According to r2SCAN, Ta2Al5Ge5 in #63 has a L* (CIELAB colour) of 78, an a* of 0.00, a CIE b* of -2 and a chroma in the CIE L*a*b* colour space of 2.
According to r2SCAN, TaNiRuPd in #47 has a L* (CIELAB colour) of 84, an a* of 0.00, a CIE b* of 1 and a chroma in the CIE L*a*b* colour space of 1.
At the r2SCAN level, YScB12 in #123 shows a L* (CIELAB colour) of 57, an a* of -11, a CIE b* of -10 and a chroma in the CIE L*a*b* colour space of 15.
At the r2SCAN level, Ba2Pd4Sn3As in P-4m2 shows a L* (CIELAB colour) of 79, an a* of 3, a CIE b* of 20 and a chroma in the CIE L*a*b* colour space of 20.
At the r2SCAN level, Sc2Ga3Si2 in #12 shows a L* (CIELAB colour) of 82, an a* of 0.00, a CIE b* of 0.00 and a chroma in the CIE L*a*b* colour space of 0.00.
According to r2SCAN, Mg2RuGe in #194 has a L* (CIELAB colour) of 75, an a* of 0.00, a CIE b* of 7 and a chroma in the CIE L*a*b* colour space of 7.
According to r2SCAN, TaNi2Pt in #63 has a L* (CIELAB colour) of 80, an a* of 1, a CIE b* of -3 and a chroma in the CIE L*a*b* colour space of 3.
According to r2SCAN, YIr2CuB in P4/mmm has a L* (CIELAB colour) of 76, an a* of 0.00, a CIE b* of 1 and a chroma in the CIE L*a*b* colour space of 1.
At the r2SCAN level, YRuGa4 in #51 shows a L* (CIELAB colour) of 77, an a* of -1, a CIE b* of 1 and a chroma in the CIE L*a*b* colour space of 1.
At the r2SCAN level, Ba2Mg4Ge3Bi in #115 shows a L* (CIELAB colour) of 73, an a* of -1, a CIE b* of -7 and a chroma in the CIE L*a*b* colour space of 7.
At the r2SCAN level, Li2PdPb2 in #70 shows a L* (CIELAB colour) of 73, an a* of 8, a CIE b* of 0.00 and a chroma in the CIE L*a*b* colour space of 8.
At the r2SCAN level, Hf2ZrSb in #63 shows a L* (CIELAB colour) of 74, an a* of 5, a CIE b* of 4 and a chroma in the CIE L*a*b* colour space of 6.